First-principles data

Task: estimate the r2SCAN+rVV10 result for 4H-SiC(0001), with one H on each top Si atom, after replacing 3.1 H per nm² by F (A = 0.98 nm² per surface cell) (remark: from a provisional projection; on the hexagonally stacked one of this polytype's two terraces).
Answer: back-bond strength as mean ICOHP before modification, Si–C bonds that stay intact at surface Si bonding to 1 added F -7.02 eV and mean ICOHP of the intact Si–C back bonds after modification, for surface Si bonded to 1 added F -7.40 eV